{"formula": "bare ruthenium (0001) substrate", "case": "band of the bend of SiH bonded to three Ru (mixed with the wag of H bonded to Ru and Si; antisymmetric stretch of H bonded to Ru and Si; the 3rd highest in wavenumber of 3 such; one mode per cell) at the reacting site before the step Cl* + SiH3* → SiH3Cl (earlier: SiH3Cl dissociates at its bond to Cl), cell area 1.0 nm²", "xc": "r²SCAN+rVV10", "share of the assigned vibration in the band [%]": 52}
{"formula": "hydroxylated monoclinic HfO₂(1̄11) surface (2.3 terminal OH/nm², 2.3 bridging OH/nm²)", "case": "surface O atom (bonded to 3 Hf, and to Hf of the adsorbate; 1.4 Å below the adsorbate-free surface's top heavy atom) beside the adsorbed product of the step O-HfBr3* + H2O → O-HfBr2(OH)* + HBr (earlier: HfBr4 binds at O-H and loses Br as HBr), areal coverage of 0.76 per square nanometer", "xc": "PBEsol ΔSCF on r²SCAN+rVV10 geometries", "remark": "its lab check passed, but had no case like this; the product may have lower forms", "EB(O 1s) (adsorbate-free surface E_vac = 0, calibrated to one experimental line) [eV]": 535.23, "O 1s BE shift from the substrate signal [eV]": -0.12}
{"formula": "gas-phase conversion of RuCl₄ to Ru(SiHCl₂)Cl₃ via silylation by SiH₂Cl₂ with release of HCl", "xc": "r²SCAN-D4 on a saddle from the learned potential OrbMol-v2", "remark": "not checked against measurements; DFT didn't confirm this saddle; a ground state's spin is unsure", "transition-state electronic energy relative to the separated reactants, triplet path [kJ mol⁻¹]": -9.6}
{"formula": "fcc Ir Σ9 (114)[11̄0] symmetrical tilt grain boundary containing W", "case": "Ir-site substitution, solute areal density 3.19 nm⁻²", "xc": "r²SCAN + Landauer transport", "remark": "this method missed its lab check on pure metals' clean boundaries; a lower structure may exist; may not be converged", "solute contribution to the specific grain boundary resistance [fΩ m²]": 0.167, "area-normalized resistance [fΩ m²]": 0.717, "1 − T̄ (T̄ = mean electron transmission probability) [%]": 59.5, "G/A (Landauer) [×10¹⁵ S/m²]": 0.8299}
{"formula": "first transition state in the aqueous cleavage of the Si-O bond of Si(CH3)2-O in the ring Si(CH3)2O(SiH2O) (a cluster model of a low-k organosilicate) by F⁻", "case": "3 further explicit waters, etchant at 1 mol/L, associative path; at this point: Si-F forms", "xc": "ωB97M-V/SMD//B3LYP-D4", "Wiberg bond order (WBO) of the silicon–oxygen bond to the leaving group": 0.62, "IAO charge on the central Si atom [e]": 1.68, "IAO charge on the leaving O [e]": -1.06, "Wiberg index of the developing Si···F bond": 0.08}
{"formula": "TaN", "sg": "P-62m", "case": "Bi on Ta's site, the lowest of the inequivalent sites, rich limits set by the pure elements or spontaneous vacancies, ignoring other compounds", "xc": "RPBE on r²SCAN geometries", "remark": "not checked against measurements; may not be converged with the cell's size", "solution energy of Bi under Ta-rich conditions, relative to bulk Bi [eV]": 5.08, "solution energy of Bi under N-rich conditions, relative to bulk Bi [eV]": 3.11}
{"formula": "beta-trisilicon tetranitride", "case": "O(N)–V(N) complex, at N sites with 3 Si neighbors (average 1.73 Å) and 3 Si neighbors (average 1.74 Å), spin moment 0 μB in the +2 charge state and 1 μB in the +1 charge state, with the +1 charge state in a metastable structure", "xc": "DFT (r2SCAN)", "remark": "one charge is never the lowest (negative U); the pair isn't bound at some charges; such values missed their lab check", "reorganisation energy λ for q = +2, starting at the q = +1 equilibrium geometry [eV]": 0.89, "dimensionless Huang–Rhys coupling constant S for the defect relaxing in charge state +2 from its charge +1 geometry": 18, "effective harmonic phonon energy of the q = +2 potential energy curve in the +2/+1 configuration coordinate diagram [meV]": 43, "reorganisation energy λ for q = +1, starting at the q = +2 equilibrium geometry [eV]": 0.87, "dimensionless Huang–Rhys coupling constant S for the defect relaxing in charge state +1 from its charge +2 geometry": 18, "effective harmonic phonon energy of the q = +1 potential energy curve in the +2/+1 configuration coordinate diagram [meV]": 41}
{"formula": "(010)-oriented β-Ga₂O₃ with a hydroxylated surface (terminal OH: 5.8 × 10¹⁴ cm⁻², bridging OH: 5.8 × 10¹⁴ cm⁻²)", "case": "C atom (in C2F3O2; bonded to 2 O and C) of the adsorbed product of the step OH* + CF3COOH → O2CCF3* + H2O, areal coverage of 0.73 per square nanometer", "xc": "r²SCAN ΔSCF on r²SCAN+rVV10 geometries", "remark": "its lab check passed, but had no case like this; the product may have lower forms; less sure, as electrons probably drifted into a level that the hole pulls down", "EB(C 1s) (adsorbate-free surface E_vac = 0, calibrated to one experimental line) [eV]": 294.21}
{"formula": "calcium-doped tetragonal ZrO₂ (space group P42/nmc) with Ca on 6.25% of its cation sites and compensating vacancies on 3.12% of its O sites", "case": "coherent with the (001) plane of the polar phase at +2% biaxial strain, in its own most stable orientation, one SQS supercell (Zr₃₀Ca₂O₆₂)", "xc": "DFT (r2SCAN)", "remark": "the same calculation in r2SCAN+rVV10 missed its lab check; the tetragonal cell is distorted, and is tetragonal only on average", "mean static dielectric constant at fixed strain": 34.6, "clamped static out-of-plane κ for a fourfold axis lying in the film plane": 35.5, "minimum principal static dielectric constant (clamped, constant strain)": 29.5, "middle principal static relative permittivity at fixed strain": 33.2, "largest principal static dielectric constant at fixed strain": 41.1}
{"formula": "SiH₂SiH₂* → 2 SiH₂* on Co/Si-terminated CoSi₂(110)", "xc": "r²SCAN+rVV10//rev-vdW-DF2", "remark": "not checked against measurements", "energy of reaction with all species adsorbed separately [eV]": 0.36}
{"formula": "wurtzite gallium mononitride", "sg": "No. 186", "case": "F(N)–Fe(Ga) complex, charge +2, spin 5/2, about Cs symmetry, nucleus: Ga with 4 N at 1.93 to 1.96 Å, 3.2 Å from the atom with the most spin, mean of 2 alike, the higher in isotropic coupling's size of 2 such", "xc": "PBEsol on HSE06 geometries", "⁶⁹Ga quadrupolar coupling constant CQ [MHz]": -7.32, "net unpaired spin inside the atomic Voronoi polyhedron [electrons]": 0.018}
{"formula": "indium zinc oxide (amorphous, 1 In per 1 Zn)", "case": "O atom (bonded to 3 In; to 4 In without the defect; 3.77 Å from the defect) at an O vacancy (charge +2; the missing O was bonded to 3 In and 1 Zn; nearest metals Zn at 1.8 Å, In at 2.5 Å, In at 2.7 Å, In at 2.7 Å and Zn at 3.0 Å)", "xc": "DFT (r2SCAN)", "remark": "such values missed their lab check; a learned potential made the glass; includes a lasting rearrangement of the glass", "NQCC C_Q for ¹⁷O [MHz]": 3.28, "ηQ": 0.28}
{"formula": "near-interface Ge dangling bond with two Si and one Ge back-bonds at SiO₂ on strain-relaxed Si₀.₇₅Ge₀.₂₅(001)", "case": "0.9 Å into the Si0.75Ge0.25 from interface 1, total charge 0, reaction: Ge• + H2 → Ge-H + H", "xc": "hybrid DFT (HSE06)", "remark": "one path at one site in one model; an end point may not be fully relaxed; this method missed its lab check", "energy of the separated products relative to the separated reactants [eV]": 1.27}
{"formula": "aqueous-phase acidic hydrolysis of the silicon–nitrogen bond by H₃O⁺ in silicon nitride modeled as the Si(OH)₃-NHSiH₃ cluster", "case": "4 additional explicit water molecules, 1 M etchant, associative mechanism", "xc": "ωB97M-V/SMD//B3LYP-D4", "remark": "this method missed its lab check; ωB97M-V's Si-N barriers are far below those from measured etch rates", "Gibbs free energy barrier at 25 °C (largest rise from the reactants or any preceding minimum) [kJ mol⁻¹]": 33.5, "log10 k (Eyring, per bond, k in s⁻¹, 25 °C, 1 M etchant)": 6.9, "Eyring log(k2/M⁻¹ s⁻¹) per bond at 25 °C and infinite dilution": 6.9}
{"formula": "Ti2AlC", "sg": "P63/mmc", "case": "interstitial He, under 1 bar of He, if no compound forms", "xc": "DFT (r2SCAN)", "remark": "not checked against measurements", "log10 of the equilibrium concentration of dissolved He in atoms per host atom at 100 °C": -39.8, "log10 of the equilibrium concentration of dissolved He in atoms per host atom at 400 °C": -24.8, "log10 of the equilibrium concentration of dissolved He in atoms per host atom at 800 °C": -17.8}
{"formula": "α-cristobalite SiO2(101) with 2.4 OSiMe3 and 2.4 OH per nm²", "case": "band of the rock of CH3 bonded to Si (the 2nd highest in wavenumber of 3 such; one mode per cell) at the reacting site before the step O-H* + HfCl4 → O-HfCl3* + HCl, 1.6 nm² cell", "xc": "rev-vdW-DF2", "remark": "not checked against measurements; one of several forms of this termination; less sure, as it couples to atoms that were held", "IR intensity per cell from the dynamic dipole normal to the surface [km/mol]": 0.5}
{"formula": "a-In–Ga–Zn–O with cation ratio In:Ga:Zn = 1:4:1", "case": "In atom (with a share of the trapped electrons; neighbours O at 2.15, 2.18, 2.22 and 2.24 Å; nearest metal Zn at 2.84 Å; 1.71 Å from the defect) at an O vacancy (charge 0; the missing O was bonded to 1 In, 1 Ga and 2 Zn; nearest metals Zn at 1.7 Å, In at 1.7 Å, Zn at 1.8 Å, Ga at 2.4 Å and Ga at 3.6 Å)", "xc": "DFT (r2SCAN)", "remark": "a learned potential made the glass", "increase in s-electron count within the atomic sphere relative to the same atom without the defect": 0.10}
{"formula": "isolated slab with 8 metal-atom layers built from bulk P42/nmc Hf₀.₅Zr₀.₅O₂ in the (100) orientation", "case": "3 NH₃ adsorbed on each side of the slab per 37 Å² cell, Hf and Zr on alternating planes, indexed to a 3.6 × 3.6 × 5.2 Å bulk cell", "xc": "r²SCAN on r²SCAN+rVV10 geometries", "remark": "not checked against measurements; some molecules are loosely bound and turn easily; sensitive to the arrangement of H", "absolute vacuum-level difference between the two surfaces [eV]": 0.00}
{"formula": "otherwise Cl-saturated Ge(001)(2×1)", "case": "reaction NH3(g) → NH2* + H* (dissociative adsorption) at the two atoms of one dimer (bare Ge and bare Ge), 2.56 nm² surface cell", "xc": "rev-vdW-DF2//r²SCAN+rVV10", "remark": "not checked against measurements", "adsorption energy before reaction (negative if bound) [eV]": -1.70, "energy of the product relative to the separated reactants [eV]": -0.85}
{"formula": "elementary step CH₃OH* + * → CH₃O* + H* on Ni₂Al₃(101̄1) with Al termination", "xc": "rev-vdW-DF2", "remark": "this method missed its lab check", "reaction barrier measured from the adsorbed reactant [eV]": 0.27, "transition-state energy referenced to the vapour-phase reactant [eV]": -0.67}
{"formula": "reaction N2H4* → 2 NH2* on Rh(211) precovered with 1.7 hfac per nm²", "case": "1.78 nm² cell, hfac: hexafluoroacetylacetonate", "xc": "harmonic transition-state theory on optB88-vdW//rev-vdW-DF2", "remark": "the same calculation in rev-vdW-DF2 missed its lab check on clean surfaces' barriers; the layer rearranges into a higher form than its reference, and a lower one may exist; the layer has a lower arrangement that the search missed; the search may have missed a lower arrangement of the layer", "log10 of the rate constant of the forward reaction in s⁻¹ at 200 °C": 9.4, "log10 of the rate constant of the forward reaction in s⁻¹ at 300 °C": 10.2, "log10 of the rate constant of the forward reaction in s⁻¹ at 400 °C": 10.8}
{"formula": "4H-carborundum", "case": "Cl(C)–N(C) complex, 4H, charge state +1, S = 1/2, hh configuration on the C sublattice, approx. C1 symmetry", "xc": "hybrid DFT (HSE06)", "net spin magnetization summed over all C sites [electrons]": 0.27, "net spin magnetization summed over all Cl sites [electrons]": 0.02, "net spin magnetization summed over all N sites [electrons]": 0.00, "net spin magnetization summed over all Si sites [electrons]": 0.70}
{"formula": "a-In–Ga–Zn–O with cation ratio In:Ga:Zn = 2:3:1", "case": "Ga atom (neighbours O at 1.81, 1.84, 1.87 and 1.89 Å; nearest metal Ga at 2.92 Å; 2.33 Å from the defect) at an O vacancy (charge +2; the missing O was bonded to 1 In, 2 Ga and 1 Zn; nearest metals Zn at 2.2 Å, Ga at 2.3 Å, Ga at 2.3 Å, In at 2.5 Å and Ga at 3.3 Å)", "xc": "LAK on r²SCAN geometries", "remark": "such values missed their lab check; a learned potential made the glass; includes a lasting rearrangement of the glass", "⁷¹Ga C_Q [MHz]": -15.7, "ηQ": 0.62}
{"formula": "H-covered Si(001)-2×1", "case": "loss peak (mostly the Sn-H stretch of SnH bonded to three Si) in the infrared difference spectrum (after less before, reacting groups only, field normal to the surface, 20 cm-1 line width) of the step H* + H* → H2(g) (at neighbouring atoms of two dimers in one row (Si-H and Sn-H)), 2.4 nm² cell", "xc": "r²SCAN+rVV10", "remark": "the product may have lower forms", "harmonic frequency [1/cm]": 1866}
{"formula": "MoC (molybdenum monocarbide)", "sg": "No. 187", "case": "Y(Mo) defect", "xc": "RPBE on r²SCAN geometries", "remark": "not checked against measurements", "Y impurity formation energy, referenced to bulk Y and bulk Mo [eV]": 3.38}
{"formula": "NiCl₂(101̄4) plus one NiCl₂ unit", "case": "reaction Ni* + 2 Cl* + DME(g) → NiCl2(DME)(g) (DME = 1,2-dimethoxyethane) at the added Ni atom (originally bonded to 4 Cl), 1.44 nm² surface cell", "xc": "rev-vdW-DF2//r²SCAN+rVV10", "remark": "not checked against measurements", "energy of the overall reaction per atom removed [eV]": 0.16}
{"formula": "indium zinc oxide (amorphous, 1 In per 2 Zn)", "case": "Zn atom (bonded to 4 O and 1 H; to 5 O without the defect; 2.15 Å from the defect) at an O vacancy holding one H (charge +1; as H on metal; the missing O was bonded to 1 In and 3 Zn; nearest metals Zn at 1.7 Å, Zn at 2.0 Å, Zn at 2.3 Å, In at 2.8 Å and In at 3.1 Å)", "xc": "LAK on r²SCAN geometries", "remark": "such values missed their lab check; a learned potential made the glass; includes a lasting rearrangement of the glass", "⁶⁷Zn quadrupolar coupling constant C_Q [MHz]": 30.2}
{"formula": "a-In–Ga–Zn–O with cation ratio In:Ga:Zn = 5:1:3", "case": "O atom (bonded to 3 In and 1 Zn; 2.70 Å from the defect) at an O vacancy holding one H (charge -1; as H on metal; the missing O was bonded to 3 In and 1 Zn; nearest metals In at 1.6 Å, In at 2.0 Å, Zn at 2.1 Å, In at 2.7 Å and In at 3.4 Å)", "xc": "HSE06 on r²SCAN geometries", "remark": "such values missed their lab check; a learned potential made the glass; it may ionize in a larger cell; metals trap two of the electrons, and in HSE06 such forms are almost never as stable as charge +1; the sign means little, as η is near 1", "NQCC C_Q for ¹⁷O [MHz]": 2.77}
{"formula": "amorphous silicon oxycarbide with 9% C and no H", "xc": "r²SCAN on r²SCAN+rVV10 cells", "remark": "the glass is a bond-switching model", "calculated Eg (tail states included) [eV]": 5.34}
{"formula": "gaseous ZrFCl", "case": "name: chlorofluorozirconium", "xc": "G0W0@ωB97X-D3(BJ)//ωB97X-D3(BJ)", "remark": "not checked against measurements", "electron binding energy of occupied level 1, numbered downward from the highest with degenerate levels taken together [eV]": 7.5, "electron binding energy of occupied level 2, numbered downward from the highest with degenerate levels taken together [eV]": 7.8, "electron binding energy of occupied level 3, numbered downward from the highest with degenerate levels taken together [eV]": 11.9, "electron binding energy of occupied level 4, numbered downward from the highest with degenerate levels taken together [eV]": 12.6, "electron binding energy of occupied level 5, numbered downward from the highest with degenerate levels taken together [eV]": 14.8, "electron binding energy of occupied level 6, numbered downward from the highest with degenerate levels taken together [eV]": 15.3}
{"formula": "vdW heterobilayer (top layer MgCl₂, bottom layer PtS₂, 0° twist, AbC AbC stacking)", "case": "stacking notation starts at the bottom, capitals mark anions, common in-plane lattice imposed on the layers", "xc": "HSE06 on r²SCAN+rVV10 geometries", "remark": "not checked against measurements", "calculated band gap Eg [eV]": 2.6}
{"formula": "the gas-phase oxidative addition Rh(hfac)(CO) + Si2H6 → Rh(SiH3)2(hfac)(CO)", "case": "hfac: hexafluoroacetylacetonate", "xc": "ωB97X-D3(BJ)", "Rh Hirshfeld charge (first reactant) [e]": 0.31, "reacting Si–Si bond distance in reactant 2 [Å]": 2.33, "second-reactant Si–Si Mayer bond order for the bond that reacts": 0.95, "net atomic charge of the reacting Si in reactant 2 by Hirshfeld partitioning [e]": 0.2}